First-principles data

Q: What does ωB97X-D3(BJ) give for the gas-phase activation of H2O by Ir(Me-amd)(CO)2 to give the oxidative addition product IrH(Me-amd)(OH)(CO)2 (Me-amd: N,N'-dimethylacetamidinate)?
A: The charge on the iridium centre in the product by Hirshfeld partitioning is 0.25 e.